Simulation summary

With r²SCAN+rVV10, we obtain for monoclinic (P21/c) HfO2 with Ce on 6.25% of the cation sites (clamped to the polar phase's (001) plane at -1% biaxial strain, in its own lowest orientation, one quasi-random Hf30Ce2O64 cell) (remark: not checked against measurements) an energy difference from the polar Pca2_1 film, E − E_film(Pca2_1) of -19.2 meV per formula unit.
With PBEsol, we obtain for t-Hf0.5Zr0.5O2 (P42/nmc) (epitaxially strained to the (001) plane of the polar phase at -2% biaxial strain, in its own lowest-energy orientation, single Hf16Zr16O64 SQS) (remark: the same calculation in r2SCAN+rVV10 missed its lab check) an energy difference from the polar Pca2_1 film, E − E_film(Pca2_1) of 42.4 meV per formula unit.
Calculations on antipolar orthorhombic (Pbca) ZrO2 with Ca on 3.12% of the cation sites and compensating vacancies on 1.56% of the O sites (clamped to the polar phase's (111) plane at +1% biaxial strain, in its own lowest orientation, one quasi-random Zr31CaO63 cell) with LDA (remark: not checked against measurements) yield an energy difference from the polar Pca2_1 film, E − E_film(Pca2_1) of -5.9 meV per formula unit.
With LDA, we obtain for ZrO2 + 6.25 at.% Al (cation basis), orthorhombic Pbca, antipolar, with 1.56% of O sites empty to balance the dopant charge (epitaxially strained to the (111) plane of the polar phase at +1% biaxial strain, in its own lowest-energy orientation, single Zr30Al2O63 SQS) (remark: not checked against measurements) an energy difference from the polar Pca2_1 film, E − E_film(Pca2_1) of 17.9 meV per formula unit.
Calculations on tetragonal (P42/nmc) HfO2 with Al on 6.25% of the cation sites and compensating vacancies on 1.56% of the O sites (clamped to the polar phase's (111) plane at 0% biaxial strain, in its own lowest orientation, one quasi-random Hf30Al2O63 cell) with LDA (remark: the same calculation in r2SCAN+rVV10 missed its lab check; the tetragonal cell is distorted, and is tetragonal only on average) yield an energy difference from the polar Pca2_1 film, E − E_film(Pca2_1) of 20.0 meV per formula unit.
With HSE06 on r²SCAN+rVV10 geometries, we obtain for tetragonal (P42/nmc) ZrO2 with Sr on 3.12% of the cation sites and compensating vacancies on 1.56% of the O sites (clamped to the polar phase's (111) plane at +1% biaxial strain, in its own lowest orientation, one quasi-random Zr31SrO63 cell) (remark: the same calculation in r2SCAN+rVV10 missed its lab check) an energy difference from the polar Pca2_1 film, E − E_film(Pca2_1) of 20.3 meV per formula unit.
With PBEsol, we obtain for P21/c ZrO2 (coherent with the (111) plane of the polar phase at +1% biaxial strain, in its own most stable orientation) (remark: not checked against measurements) an energy difference from the polar Pca2_1 film, E − E_film(Pca2_1) of 13.7 meV per formula unit.
With LDA, we obtain for t-HfO2 (P42/nmc) (coherent with the (011) plane of the polar phase at +3% biaxial strain, in its own most stable orientation) (remark: the same calculation in r2SCAN+rVV10 missed its lab check; the tetragonal cell is distorted, and is tetragonal only on average) an energy difference from the polar Pca2_1 film, E − E_film(Pca2_1) of 53.6 meV per formula unit.